hybrid DFT (HSE06) gives InScN2 (space group P3m1) an enthalpy of formation of -0.9 eV/atom.
AM05 gives Ti5Co4Al (space group P4/mmm) (remark: doubtful: it includes the strain energy of another functional's geometry) an enthalpy of formation of -0.4 eV/atom.
SevenNet-0 (machine-learned potential) predicts that SrCaZn4Al4N8 (space group P1) has an enthalpy of formation of -0.8 eV/atom.
PET-OMat-S (machine-learned potential) predicts that Fe5GaAl2 (space group P42/mmc) has an enthalpy of formation of -0.2 eV/atom.
PET-OMat-S (machine-learned potential) predicts that FeTi2Si2 (space group C2/m) has an enthalpy of formation of -0.7 eV/atom.
RPA@r2SCAN predicts that HgSbAs (space group R3m) (remark: doubtful: it includes the strain energy of another functional's geometry) has an enthalpy of formation of 0.1 eV/atom.
hybrid DFT (HSE06) gives VFe2Al (space group P4/mmm) an enthalpy of formation of 0.1 eV/atom.
vdW-DF2 predicts that BeNi2Si (space group P4/mmm) has an enthalpy of formation of -0.2 eV/atom.